DFT results

When PtSiS in Pmn2₁ is calculated with r2SCAN meta-GGA, the clamped-ion dielectric permittivity ε(∞) is 13.68, the min. optical phonon freq. is 111 cm^-1, the highest optical phonon frequency for q → 0 including the nonanalytic term is 504 cm^-1, the greatest of the three principal refractive indices is 3.77 and the average Pt BEC is -1.84 e.
We ran r2SCAN meta-GGA on Sr(IO₃)₂ in P2₁ and found that its clamped-ion dielectric permittivity ε(∞) is 3.52, its frequency of the lowest Γ-point optical mode is 48 cm^-1, its highest optical phonon frequency for q → 0 including the nonanalytic term is 844 cm^-1 and its mean infrared-active phonon frequency is 84 cm^-1.